Computed values

* the reaction AlH2Br* → AlHBr* + H* on Al-terminated D023-ZrAl3(110): RPBE//rev-vdW-DF2 (remark: this method puts whole depositions too far uphill) reaction energy (each species adsorbed separately) 0.16 eV
* rutile-type SnO2(110) fluorinated to 4.7 terminal F and 4.7 bridging F per square nanometer, etch step *SnF + *O + HF(g) + H2O(g) → *SnF-F + *O-H + H2O(g), where F is shared with Sn and Sn (HF splitting its H-F bond over SnF and O, with H2O as the proton's relay), 1.29 nm² surface cell: rev-vdW-DF2//r2SCAN+rVV10 (remark: not checked against measurements; other bonds change too; sensitive to the slab's thickness) reaction energy (from the separated reactants to the separated products, at the best site found) 1.18 eV
* H/Ge(111) at a coverage of one H on every top-layer Ge atom, etch step (*Ge)3GeH + Br2(g) → (*Ge)2GeHBr + *GeBr (Br2 breaking the Ge-Ge back bond), 1.25 nm² surface cell: r2SCAN+rVV10 (remark: not checked against measurements; a ligand bridges two atoms, which the equation doesn't show; other bonds change too) reaction energy (from the separated reactants to the product) -0.13 eV
* NH3* + O* → NH2* + OH* on Rh(111) (9.9 O/nm² precoverage), surface cell area 1.01 nm²: r2SCAN+rVV10//rev-vdW-DF2 (remark: not checked against measurements; the layer rearranges into a higher form than its reference, and a lower one may exist; the search may have missed a lower arrangement of the layer; the slab's lower magnetic state isn't used) reaction energy (each species adsorbed separately) 0.78 eV
* InF3(01-12), ligand transfer F* + AlCl(CH3)2 → Cl* + AlF(CH3)2, which hands Cl to a top In atom (originally bonded to 6 F; already with 2 Cl in place of as many F), 1.17 nm² cell: r2SCAN+rVV10 (remark: not checked against measurements; the ligand ends on another atom) reaction energy (from the separated reactants to the separated products) -0.23 eV
* surface decomposition of CH2CCH2* to CH2CCH* + H* on the Al termination of NiAl(100): optB88-vdW//rev-vdW-DF2 (remark: not checked against measurements) reaction energy (each species adsorbed separately) -0.24 eV
* surface reaction CH3Cl_ads → CH3_ads + Cl_ads on single-crystal Cu(111): RPBE//rev-vdW-DF2 (remark: not checked against measurements) reaction energy (each species adsorbed separately) -0.44 eV
* α-cristobalite SiO2(101) with 4.9 single silanols per nm², reaction O-Zr(C5H5)(NMe2)2* + O → O-Zr(C5H5)(NMe2)(NMeCH2)* + OH (hydrogen abstraction by a radical; following O-H* + ZrCp(NMe2)3 → O-Zr(C5H5)(NMe2)2* + HNMe2; the grafted Zr is bonded to one O of the surface), 1.63 nm² cell: RPBE//r2SCAN+rVV10 (remark: not checked against measurements) reaction energy (from the separated reactants to the separated products) -0.77 eV